intermetallic TiMoCo6 (P4/mmm) by r2SCAN meta-GGA → mean density of states in a window of roughly ±0.2 eV centred on EF 0.692 states/eV per atom
Bi2RuFeO6 (bismuth ruthenium iron oxide) (C2/m) by LAK → mean density of states in a window of roughly ±0.2 eV centred on EF 0.268 states/eV per atom, spin polarisation near the Fermi level -98.36 %, maximum spin magnetic moment on a single atom 4.076 μ_B